Simulation summary

r2SCAN+rVV10 run on vitreous In2O3, reaction In-O + HBr → In-Br + H-O of one molecule with one In-O bond, at one 2.07 Å bond picked for a low transition state and for a low product, with the attacked In bonded to 5 O, and the leaving O to 3 In at angles of 93° and 115° to the bond, in the product (remark: a learned potential made the glass; other bonds change too; the molecule splits at another bond first; the attacked bond doesn't fully break) finished: distance from the attacked In to the leaving O = 2.16 Å, distance from the attacked In to the molecule's Br = 2.69 Å, distance from the molecule's Br to the transferred H = 3.37 Å, distance from the leaving O to the transferred H = 1.14 Å